First-principles data

compound & symmetry & system & method & remark & result \\
\hline
tetragonal AgCd$_{2}$GaSe$_{4}$ & I-42m, no. 121 & N at the Se position, in the growth environment that most promotes this defect & r2SCAN+rVV10 with HSE06 band edges & further charges may be stable & midgap formation energy 3.29 eV \\
perrierite-type Sr$_{4}$Ti$_{5}$Si$_{4}$O$_{22}$(001) slab & C2/m, no. 12 & terminated by 2 O, with Ti$_{4}$O$_{4}$ beneath, from the bulk band edges & HSE06 & - & CBM depth below vacuum 5.71 eV \\